First-principles data

We ran HSE06 ΔSCF on r2SCAN geometries on P on C's site next to interstitial H in 4H-SiC (P63mc) (4H polytype, charge 0, on the C site with 4 Si at 1.89 Å, atom: P with 4 Si at 2.14 to 2.23 Å, part of the defect) (remark: such values missed their lab check, which had only other elements) and found that its ΔE<sub>B</sub>(P 2p) relative to P_Si (q = +1) is -3.82 eV.
When O substituting for P (OP) in indium monophosphide (InP) (charge +1, atom: P with 4 In at 2.56 to 2.59 Å, 4.1 Å from the defect) is calculated with PBEsol ΔSCF on r2SCAN geometries (remark: such values missed their lab check, which had only other elements; one k-point can split like atoms by about 0.3 eV), the P 2p core-level shift relative to the perfect crystal is 0.24 eV.
We ran HSE06 ΔSCF on r2SCAN geometries on a H–P defect pair (H<sub>i</sub>–P<sub>Si</sub>) in beta-trisilicon tetranitride (P6<sub>3</sub>/m, hexagonal) (charge -2, atom: P with 2 N at 1.79 to 1.81 Å and 1 Si at 2.23 Å, part of the defect) (remark: such values missed their lab check, which had only other elements) and found that its ΔE<sub>B</sub>(P 2p) relative to P_Si (q = +1) is -6.55 eV.